DFT results

Crystal & Symmetry & Theory & L* (CIELAB colour) & Colour parameter a* & CIELAB b* & Chroma C* \\
\hline
Cr2MnCo & P4mm & r2SCAN & 78 & 2 & -1 & 2 \\